Simulation summary

GAM predicts that P substituting for Te (3-fold site) in Fe₃Te₄ in R3̄, No. 148 (1 out of 16) (remark: doubtful: it includes the strain energy of another functional's geometry) has an energy of substitution of 0.40 eV.
PBEsol predicts that In substituting for Sn in Sn₂Pb₅Se₇ in P1̄, No. 2 (1 out of 4) has an energy of substitution of 0.26 eV.
HSE06 predicts that Pb substituting for Al in AlIn₂ScN₄ in R3m, No. 160 (1 out of 4) (remark: doubtful: it includes the strain energy of another functional's geometry) has an energy of substitution of 6.37 eV.
BLYP predicts that In substituting for Mg in ZrHf₂Mg in P4mm, No. 99 (1 out of 9) (remark: doubtful: it includes the strain energy of another functional's geometry) has an energy of substitution of -0.51 eV.
LDA predicts that Sb substituting for P (site 1 of 8) in Al₅In₃P₈ in R3m, No. 160 (1 out of 24) (remark: doubtful: it includes the strain energy of another functional's geometry) has an energy of substitution of 1.19 eV.
SevenNet-l3i5 (machine-learned potential) predicts that N substituting for O (next to 2 Ru) in RuTiBa₂O₆ in P4/mmm, No. 123 (1 out of 18) has an energy of substitution of 2.90 eV.
rev-vdW-DF2 gives In substituting for Hf (10-fold site) in Hf₃Te₂ in I4/mmm, No. 139 (1 out of 15) an energy of substitution of 0.86 eV.
r2SCAN predicts that S substituting for P (site 2 of 3) in AlGaNP in Cm, No. 8 (1 out of 9) has an energy of substitution of -0.32 eV.